Simulation summary

Task: estimate the TASK result for Rh2As (Fm-3m) (remark: not checked against measurements).
Answer: S_F, summed over both spins 29.6 Å⁻², v_F (Fermi-surface average) 8.74 ×10⁵ m/s and Fermi-level DOS per atom 0.331 states/(eV atom)

Q: What does TASK give for Li2RhGa intermetallic (F-43m, no. 216) (remark: not checked against measurements)?
A: The S_F, summed over both spins is 31.6 Å⁻², the v_F (Fermi-surface average) is 9.42 ×10⁵ m/s and the Fermi-level DOS per atom is 0.280 states/(eV atom).

Task: estimate the LAK result for nickel beryllide (Pm-3m, no. 221) (remark: not checked against measurements; the lattice has imaginary phonons at 295 K in one or more functionals).
Answer: S_F, summed over both spins 35.4 Å⁻², v_F (Fermi-surface average) 6.92 ×10⁵ m/s and Fermi-level DOS per atom 0.482 states/(eV atom)

Q: What does r²SCAN with spin–orbit coupling give for rocksalt columbium carbide (remark: not checked against measurements)?
A: The S_F, summed over both spins is 42.7 Å⁻², the v_F (Fermi-surface average) is 8.59 ×10⁵ m/s and the Fermi-level DOS per atom is 0.350 states/(eV atom).

Task: estimate the r²SCAN with spin–orbit coupling result for Rh (Fm-3m) (remark: not checked against measurements).
Answer: S_F, summed over both spins 92.3 Å⁻², v_F (Fermi-surface average) 6.77 ×10⁵ m/s and Fermi-level DOS per atom 1.22 states/(eV atom)

Task: estimate the TASK result for MnP-type nickel monosilicide (Pnma, no. 62) (remark: not checked against measurements).
Answer: S_F, summed over both spins 24.1 Å⁻², v_F (Fermi-surface average) 7.95 ×10⁵ m/s and Fermi-level DOS per atom 0.233 states/(eV atom)

Q: What does DFT (PBEsol) give for L21 ScCu2In (remark: not checked against measurements)?
A: The S_F, summed over both spins is 23.1 Å⁻², the v_F (Fermi-surface average) is 6.51 ×10⁵ m/s and the Fermi-level DOS per atom is 0.392 states/(eV atom).

Task: estimate the r2SCAN meta-GGA result for hafnium cobalt silicide (HfCo2Si2) (I4/mmm, no. 139) (remark: not checked against measurements).
Answer: S_F, summed over both spins 24.0 Å⁻², v_F (Fermi-surface average) 5.33 ×10⁵ m/s and Fermi-level DOS per atom 0.397 states/(eV atom)

Q: What does LAK give for B2 LuPd (remark: not checked against measurements)?
A: The S_F, summed over both spins is 36.4 Å⁻², the v_F (Fermi-surface average) is 8.97 ×10⁵ m/s and the Fermi-level DOS per atom is 0.510 states/(eV atom).

Task: estimate the r²SCAN with spin–orbit coupling result for L12 ScRh3 (remark: not checked against measurements).
Answer: S_F, summed over both spins 40.3 Å⁻², v_F (Fermi-surface average) 5.12 ×10⁵ m/s and Fermi-level DOS per atom 0.922 states/(eV atom)

Task: estimate the DFT (PBEsol) result for C49 hafnium disilicide (Cmcm, no. 63) (remark: not checked against measurements).
Answer: S_F, summed over both spins 13.5 Å⁻², v_F (Fermi-surface average) 6.82 ×10⁵ m/s and Fermi-level DOS per atom 0.214 states/(eV atom)

Task: estimate the LAK result for B19 MoRh (remark: not checked against measurements; the lattice has imaginary phonons at 295 K in one or more functionals).
Answer: S_F, summed over both spins 48.8 Å⁻², v_F (Fermi-surface average) 6.38 ×10⁵ m/s and Fermi-level DOS per atom 0.738 states/(eV atom)

Q: What does HSE06 hybrid DFT give for Li2IrIn intermetallic (F-43m, no. 216) (remark: not checked against measurements)?
A: The S_F, summed over both spins is 27.0 Å⁻², the v_F (Fermi-surface average) is 10.1 ×10⁵ m/s and the Fermi-level DOS per atom is 0.261 states/(eV atom).

Q: What does TASK give for Au2InGa2 intermetallic (P6_3/mmc, no. 194) (remark: not checked against measurements)?
A: The S_F, summed over both spins is 24.7 Å⁻², the v_F (Fermi-surface average) is 11.7 ×10⁵ m/s and the Fermi-level DOS per atom is 0.294 states/(eV atom).

Q: What does r2SCAN meta-GGA give for lithium nickel nitride (Li5Ni3N3) (P-62m, no. 189) (remark: not checked against measurements)?
A: The S_F, summed over both spins is 26.7 Å⁻², the v_F (Fermi-surface average) is 6.13 ×10⁵ m/s and the Fermi-level DOS per atom is 0.304 states/(eV atom).

Task: estimate the TASK result for CaZn2Al2 intermetallic (I4/mmm, no. 139) (remark: not checked against measurements).
Answer: S_F, summed over both spins 25.6 Å⁻², v_F (Fermi-surface average) 10.3 ×10⁵ m/s and Fermi-level DOS per atom 0.314 states/(eV atom)

Q: What does HSE06 hybrid DFT give for MgIn3 (Pm-3m) (remark: not checked against measurements)?
A: The S_F, summed over both spins is 32.4 Å⁻², the v_F (Fermi-surface average) is 16.2 ×10⁵ m/s and the Fermi-level DOS per atom is 0.313 states/(eV atom).

Task: estimate the TASK result for gold (remark: not checked against measurements).
Answer: S_F, summed over both spins 36.0 Å⁻², v_F (Fermi-surface average) 15.5 ×10⁵ m/s and Fermi-level DOS per atom 0.253 states/(eV atom)

Q: What does r²SCAN with spin–orbit coupling give for niobium boride (Nb2B3) (Cmcm, no. 63) (remark: not checked against measurements)?
A: The S_F, summed over both spins is 28.2 Å⁻², the v_F (Fermi-surface average) is 7.03 ×10⁵ m/s and the Fermi-level DOS per atom is 0.271 states/(eV atom).

Q: What does DFT (PBEsol) give for tetragonal yttrium dicarbide (I4/mmm, no. 139) (remark: not checked against measurements)?
A: The S_F, summed over both spins is 30.0 Å⁻², the v_F (Fermi-surface average) is 10.4 ×10⁵ m/s and the Fermi-level DOS per atom is 0.252 states/(eV atom).

Task: estimate the DFT (PBEsol) result for ScPd (Pm-3m) (remark: not checked against measurements).
Answer: S_F, summed over both spins 40.2 Å⁻², v_F (Fermi-surface average) 6.85 ×10⁵ m/s and Fermi-level DOS per atom 0.673 states/(eV atom)

Q: What does LAK give for HfOsSi (P-62m) (remark: not checked against measurements; the lattice has imaginary phonons at 295 K in one or more functionals)?
A: The S_F, summed over both spins is 20.7 Å⁻², the v_F (Fermi-surface average) is 5.77 ×10⁵ m/s and the Fermi-level DOS per atom is 0.395 states/(eV atom).

Task: estimate the DFT (PBEsol) result for Heusler Ni2ZnGe (remark: not checked against measurements).
Answer: S_F, summed over both spins 42.7 Å⁻², v_F (Fermi-surface average) 6.71 ×10⁵ m/s and Fermi-level DOS per atom 0.463 states/(eV atom)

Task: estimate the r²SCAN with spin–orbit coupling result for fcc calcium metal (remark: not checked against measurements).
Answer: S_F, summed over both spins 24.1 Å⁻², v_F (Fermi-surface average) 5.64 ×10⁵ m/s and Fermi-level DOS per atom 1.27 states/(eV atom)

Q: What does HSE06 hybrid DFT give for TiRe intermetallic (Pm-3m, no. 221) (remark: not checked against measurements)?
A: The S_F, summed over both spins is 48.7 Å⁻², the v_F (Fermi-surface average) is 8.41 ×10⁵ m/s and the Fermi-level DOS per atom is 0.655 states/(eV atom).

Q: What does RPBE give for Ni2TaAl intermetallic (Fm-3m, no. 225) (remark: not checked against measurements; the lattice has imaginary phonons at 295 K in one or more functionals)?
A: The S_F, summed over both spins is 24.8 Å⁻², the v_F (Fermi-surface average) is 3.99 ×10⁵ m/s and the Fermi-level DOS per atom is 0.559 states/(eV atom).

Q: What does TASK give for LiIrIn2 (Fm-3m) (remark: not checked against measurements)?
A: The S_F, summed over both spins is 31.3 Å⁻², the v_F (Fermi-surface average) is 10.6 ×10⁵ m/s and the Fermi-level DOS per atom is 0.326 states/(eV atom).

Q: What does HSE06 hybrid DFT give for nickel monoboride (Cmcm, no. 63) (remark: not checked against measurements)?
A: The S_F, summed over both spins is 28.3 Å⁻², the v_F (Fermi-surface average) is 7.87 ×10⁵ m/s and the Fermi-level DOS per atom is 0.187 states/(eV atom).

Task: estimate the TASK result for magnesium palladium phosphide (MgPd5P) (P4/mmm, no. 123) (remark: not checked against measurements).
Answer: S_F, summed over both spins 16.9 Å⁻², v_F (Fermi-surface average) 7.19 ×10⁵ m/s and Fermi-level DOS per atom 0.236 states/(eV atom)

Task: estimate the RPBE result for B20 cobalt monosilicide (remark: not checked against measurements).
Answer: S_F, summed over both spins 3.05 Å⁻², v_F (Fermi-surface average) 1.68 ×10⁵ m/s and Fermi-level DOS per atom 0.172 states/(eV atom)

Task: estimate the r²SCAN with spin–orbit coupling result for B2 ruthenium monoaluminide (remark: not checked against measurements).
Answer: S_F, summed over both spins 53.5 Å⁻², v_F (Fermi-surface average) 7.22 ×10⁵ m/s and Fermi-level DOS per atom 0.765 states/(eV atom)

Q: What does DFT (PBEsol) give for Ni2ZrAl (Fm-3m) (remark: not checked against measurements; the lattice has imaginary phonons at 295 K in one or more functionals)?
A: The S_F, summed over both spins is 32.7 Å⁻², the v_F (Fermi-surface average) is 3.87 ×10⁵ m/s and the Fermi-level DOS per atom is 0.801 states/(eV atom).